## NdNiGe3 (Cmmm)
r2SCAN results
neodymium 5d occupation number per atom: 2.3
centroid of the occupied Nd 5d PDOS (EF = 0): -2.72 eV
nickel 3d occupation number per atom: 8.9
centroid of the occupied Ni 3d PDOS (EF = 0): -2.36 eV
germanium 4s occupation number per atom: 1.4
centroid of the occupied Ge 4s PDOS (EF = 0): -8.94 eV

## La2Cu3InSn4 (P-4m2)
r2SCAN results
bare conduction-electron plasma energy Ep: 2.65 eV
minimum unscreened ħω_p over polarizations: 1.41 eV
lowest plasmon energy ħω_pl: 12.92 eV
percentage of solar radiation absorbed by an opaque slab: 41 %
luminous transmittance of a 10 nm thick film: 19 %
hyperbolic window width: 0.00 eV

## Y2SiS5 (P21/c)
r2SCAN results
yttrium 4d occupation number per atom: 1.7
silicon 3p occupation number per atom: 2.2
sulfur 3p occupation number per atom: 4.7
S 3p-band center vs. VBM (occupied states): -2.26 eV

## Cs3Rb3CdI8 (R-3m)
r2SCAN+rVV10 results
calculated lowest direct bandgap: 3.18 eV
calculated Eg (with SOC): 2.86 eV